Calculated properties

According to r2SCAN+SOC, AuGa4Sb (space group R-3m, #166) has a N(E) within ~0.2 eV of E_F of 0.378 states/eV per atom.

At the AM05 level, CoPtPdSi3 (space group P4mm, #99) (at 20 GPa) shows a N(E) within ~0.2 eV of E_F of 0.455 states/eV per atom.